{"compound": "Zr₄Ti₄Zn₄Ga₃Si", "space_group": "I222, No. 23", "method": "PET-MAD-S 1.6 (machine-learned potential)", "VRH shear modulus G [GPa]": 55.82, "Young's modulus (Voigt–Reuss–Hill average) [GPa]": 143.1, "highest Gamma-point phonon wavenumber of the calculated cell [1/cm]": 320.1, "formation energy referenced to the I4̄m2 phases of ZrTiZnGa and ZrTiZnSi [meV per atom]": -3.321, "Poisson's ratio (Hill)": 0.282, "isotropic aggregate VP [km/s]": 5.304}
{"compound": "TaNb5As3P3", "space_group": "Imm2", "system": "neutral Nb vacancy (site 2 of 5), 48-atom cell, from the pure elements", "method": "PET-OMat-S (machine-learned potential)", "defect formation energy [eV]": 3.32}
{"compound": "Hg₂MgZn₃SSe₅", "space_group": "Cm, No. 8", "method": "GGA-PBEsol", "electron effective mass [m0]": 0.07}
{"compound": "Hf₃Zr₂S₅Se₅", "space_group": "Cm, No. 8", "method": "r2SCAN+D3(BJ)", "remark": "doubtful", "electron effective mass [m0]": 0.56}
{"compound": "Hf2TaS3Se3", "space_group": "P3m1", "system": "neutral Se vacancy (site 3 of 3), 36-atom cell", "method": "HISS", "electronic density of states near the Fermi level (within about 0.4 eV) [states/eV per atom]": 0.243}
{"compound": "Mg₂PtSn", "space_group": "P4/mmm, No. 123", "method": "DFT-LDA", "remark": "without LO-TO splitting", "highest optical phonon frequency at Γ [1/cm]": 283}
{"compound": "In₄AsSb₃", "space_group": "Pmm2, No. 25", "system": "neutral Hᵢ, 32-atom cell, from the pure elements", "method": "PBEsol+D3(BJ)", "remark": "doubtful: it includes the strain energy of another functional's geometry", "defect formation energy [eV]": 1.13}
{"compound": "La₈As₃PSe₄", "space_group": "R3̄m, No. 166", "system": "Br_Se (site 1 of 2), 1 in 8", "method": "DFT-LDA", "electronic density of states near the Fermi level (within about 0.4 eV) [states/eV per atom]": 0.403}
{"compound": "Ti2VMoC4", "space_group": "R3m", "system": "(11-20) surface, 7.5 Å film", "method": "DFT-LDA", "electronic density of states near the Fermi level (within about 0.2 eV) [states/eV per atom]": 0.453}
{"compound": "PdAu₂In", "space_group": "I4̄m2, No. 119", "system": "Zn_In, 1 in 8", "method": "PET-MAD-S 1.6 (machine-learned potential)", "energy of substitution [eV]": 0.18}
{"compound": "VMoN(100)", "space_group": "P4/nmm, No. 129", "system": "4.3 Å film", "method": "r²SCAN", "γ_surf [J/m²]": 2.78}
{"compound": "Ta₃Nb₂TiC₆", "space_group": "P1̄, No. 2", "method": "r²SCAN", "electronic density of states near the Fermi level (within about 0.4 eV) [states/eV per atom]": 0.325}